Calculated properties

HSE06 hybrid DFT predicts that Si on Al's site next to a vacancy of O in theta-Al2O3 in C2/m (charge 0, spin 1/2, on the Al site with 4 O at a mean 1.77 Å and the O site with 3 Al at a mean 1.79 Å, about C1 symmetry, nucleus: Al with 3 O at 1.81 to 1.87 Å and 1 Si at 2.45 Å, 2.99 Å from the atom with the most spin) (remark: the isotropic part lacks core polarization) has a principal ²⁷Al hyperfine value (smallest in size) of 26.8 MHz, a principal ²⁷Al hyperfine value (middle in size) of 30.6 MHz and a principal ²⁷Al hyperfine value (largest in size) of 82.1 MHz.